DFT results

| Compound | Symmetry | Functional | Result |
|---|---|---|---|
| VRuSrO<sub>6</sub> | P3, #143 | DFT (r2SCAN) | mean phonon frequency (Sr) 121 cm-1; mean phonon frequency (Ru) 249 cm-1; mean phonon frequency (V) 312 cm-1; mean phonon frequency (O) 435 cm-1 |
| BaP | P-62m, #189 | r2SCAN+rVV10 | mean phonon frequency (Ba) 87 cm-1; mean phonon frequency (P) 206 cm-1 |
| ThLiKSe<sub>3</sub> | Cmcm, #63 | r2SCAN+rVV10 | mean phonon frequency (K) 96 cm-1; mean phonon frequency (Li) 358 cm-1; mean phonon frequency (Th) 99 cm-1; mean phonon frequency (Se) 127 cm-1 |
| CaPtSbO6 | P-31c | DFT (r2SCAN) | mean phonon frequency (Ca) 196 cm-1; mean phonon frequency (Pt) 198 cm-1; mean phonon frequency (Sb) 204 cm-1; mean phonon frequency (O) 448 cm-1 |
| filled beta-Mn-type Pd<sub>2</sub>Mo<sub>3</sub>N | - | DFT (r2SCAN) | mean phonon frequency (Mo) 181 cm-1; mean phonon frequency (Pd) 176 cm-1; mean phonon frequency (N) 494 cm-1 |
| In<sub>3</sub>Zr | I4/mmm, #139 | DFT (r2SCAN) | mean phonon frequency (Zr) 148 cm-1; mean phonon frequency (In) 107 cm-1 |
| stannite SnMnCu<sub>2</sub>Se<sub>4</sub> | - | DFT (r2SCAN) | mean phonon frequency (Cu) 114 cm-1; mean phonon frequency (Mn) 157 cm-1; mean phonon frequency (Sn) 135 cm-1; mean phonon frequency (Se) 150 cm-1 |
| MnMgSbO<sub>6</sub> | P-31c, #163 | r2SCAN+U | mean phonon frequency (Mg) 257 cm-1; mean phonon frequency (Mn) 299 cm-1; mean phonon frequency (Sb) 189 cm-1; mean phonon frequency (O) 447 cm-1 |
| MnBaSiSe<sub>4</sub> | P2<sub>1</sub>/m, #11 | r2SCAN+rVV10 | mean phonon frequency (Ba) 74 cm-1; mean phonon frequency (Mn) 133 cm-1; mean phonon frequency (Si) 365 cm-1; mean phonon frequency (Se) 131 cm-1 |
| SnCdAg<sub>2</sub>Te<sub>3</sub>S | Cm, #8 | r2SCAN+rVV10 | mean phonon frequency (Ag) 76 cm-1; mean phonon frequency (Cd) 90 cm-1; mean phonon frequency (Sn) 130 cm-1; mean phonon frequency (Te) 106 cm-1; mean phonon frequency (S) 239 cm-1 |
| MgSnBi2 | I-42d | r2SCAN+rVV10 | mean phonon frequency (Mg) 214 cm-1; mean phonon frequency (Sn) 120 cm-1; mean phonon frequency (Bi) 73 cm-1 |
| AlInCa<sub>2</sub>Se<sub>5</sub> | Cmc2<sub>1</sub>, #36 | r2SCAN+rVV10 | mean phonon frequency (Ca) 144 cm-1; mean phonon frequency (In) 112 cm-1; mean phonon frequency (Al) 316 cm-1; mean phonon frequency (Se) 134 cm-1 |
| Ga<sub>2</sub>CuAsTe<sub>2</sub> | I-4m2, #119 | r2SCAN+rVV10 | mean phonon frequency (Cu) 139 cm-1; mean phonon frequency (Ga) 166 cm-1; mean phonon frequency (As) 178 cm-1; mean phonon frequency (Te) 125 cm-1 |
| Li<sub>3</sub>SbS<sub>3</sub> | Pna2<sub>1</sub>, #33 | DFT (r2SCAN) | mean phonon frequency (Li) 287 cm-1; mean phonon frequency (Sb) 123 cm-1; mean phonon frequency (S) 208 cm-1 |
| CaMgSn | P-62m | DFT (r2SCAN) | mean phonon frequency 151 cm-1; Debye temperature of the mean phonon frequency 290 K; widest phonon gap 8 cm-1; zero point energy 28.1 meV/atom; isochoric specific heat at 298 K 0.389 J/(g K) |
| CaV4O9 | P4/n | r2SCAN+U | mean phonon frequency (Ca) 211 cm-1; mean phonon frequency (V) 359 cm-1; mean phonon frequency (O) 449 cm-1 |
| Tl<sub>2</sub>Pd<sub>3</sub>S<sub>2</sub> | R-3m, #166 | DFT (r2SCAN) | mean phonon frequency (Pd) 117 cm-1; mean phonon frequency (Tl) 63 cm-1; mean phonon frequency (S) 257 cm-1 |
| K3OI | Pm-3m | r2SCAN+rVV10 | mean phonon frequency (K) 113 cm-1; mean phonon frequency (O) 253 cm-1; mean phonon frequency (I) 57 cm-1 |
| Al<sub>2</sub>Ca<sub>5</sub>Sb<sub>6</sub> | Pbam, #55 | r2SCAN+rVV10 | mean phonon frequency (Ca) 157 cm-1; mean phonon frequency (Al) 248 cm-1; mean phonon frequency (Sb) 105 cm-1 |
| NaMgAs | P4/nmm | DFT (r2SCAN) | mean phonon frequency (Na) 123 cm-1; mean phonon frequency (Mg) 248 cm-1; mean phonon frequency (As) 137 cm-1 |
| HfSiS | P4/nmm, #129 | DFT (r2SCAN) | mean phonon frequency (Hf) 134 cm-1; mean phonon frequency (Si) 320 cm-1; mean phonon frequency (S) 284 cm-1 |
| Li3Fe2(PO4)3 | R-3 | r2SCAN+U | mean phonon frequency (Li) 381 cm-1; mean phonon frequency (Fe) 250 cm-1; mean phonon frequency (P) 642 cm-1; mean phonon frequency (O) 509 cm-1 |
| Cu₆TaNbSe₈ | F-43m, No. 216 | DFT (r2SCAN) | mean phonon frequency (Cu) 132 cm-1; mean phonon frequency (Ta) 160 cm-1; mean phonon frequency (Nb) 231 cm-1; mean phonon frequency (Se) 163 cm-1 |
| Mn2TeS6 | C2/m | r2SCAN+rVV10 | mean phonon frequency 220 cm-1; Debye temperature of the mean phonon frequency 423 K; widest phonon gap 0 cm-1; zero point energy 41.0 meV/atom; isochoric specific heat at 298 K 0.470 J/(g K) |